Simulation summary

| Crystal | Symmetry | Functional | D(E) averaged from about 0.2 eV below to about 0.2 eV above EF [states/eV per atom] |
|---|---|---|---|
| WReS4 | P-6m2 | TASK | 0.553 |